{"compound": "EuPdCd", "space_group": "#62", "method": "GGA-PBE", "volumetric mass density [g/cm³]": 8.60, "ΔE vs. competing phases [meV atom⁻¹]": -28, "cohesion energy [eV/atom]": 2.77, "DOS(EF) [per eV per atom]": 0.71}
{"compound": "MgFeO2", "space_group": "#12", "method": "r²SCAN+U", "volumetric mass density [g/cm³]": 4.72}
{"compound": "PbWO4 (lead(II) tungstate)", "space_group": "#141", "lab value": "PbWO4 (scheelite, I41/a): density = 8.3 g/cm³ (single crystal)", "method": "r²SCAN", "volumetric mass density [g/cm³]": 7.26, "ΔE vs. competing phases [meV atom⁻¹]": 53, "cohesion energy [eV/atom]": 5.72}
{"compound": "BaAu2Se2", "space_group": "#69", "method": "r²SCAN+rVV10", "volumetric mass density [g/cm³]": 8.78, "ΔE vs. competing phases [meV atom⁻¹]": 47, "cohesion energy [eV/atom]": 4.00}